According to DFT (r2SCAN), La-substituted wurtzite ZnO (cation-site fraction 4.17%) with compensating cation vacancies (cation-site fraction 2.08%) (σ = 0, Zn45La2O48 SQS (one configuration), homogeneous P reversal, wurtzite → h-BN-like → inverted wurtzite) (remark: not checked against measurements) has a switching barrier of 126.6 meV per formula unit, an energy of the reversed state relative to the start, with the dopants left in place of -0.2 meV per formula unit and a spontaneous polarization (half the charge switched along c) of 84.4 μC/cm².

At the DFT (r2SCAN) level, wurtzite AlN with Zn on 16.7% of the cation sites and Ge on 16.7% of the cation sites (stress-free, one quasi-random Al32Zn8Ge8N48 cell, uniform polarization reversal through the layered hexagonal structure) (remark: not checked against measurements) shows a switching barrier of 344.7 meV per formula unit, an energy of the reversed state relative to the start, with the dopants left in place of -3.0 meV per formula unit and a spontaneous polarization (half the charge switched along c) of 135.6 μC/cm².

At the DFT (r2SCAN) level, Hf0.75Zr0.25O2 (polar orthorhombic Pca2₁) doped with Ca on 6.25% of the cation sublattice and charge-balanced by vacancies on 3.12% of O sites (cell relaxed to zero stress, single Hf23Zr7Ca2O62 SQS, all units switched together through Pbcm, oxygen penetrating the cation planes) (remark: not checked against measurements) shows a switching barrier of 156.3 meV per formula unit, an energy of the reversed state relative to the start, with the dopants left in place of -3.2 meV per formula unit and a spontaneous polarization (half the charge switched along c) of 65.2 μC/cm².

At the DFT-LDA level, yttrium-doped wurtzite AlN (8.33% of cation sites) (biaxially strained (0%) (0001) film, single Al44Y4N48 SQS, coherent polarization reversal through the layered hexagonal phase) (remark: not checked against measurements) shows a switching barrier of 374.9 meV per formula unit and an energy of the reversed state relative to the start, with the dopants left in place of 0.5 meV per formula unit.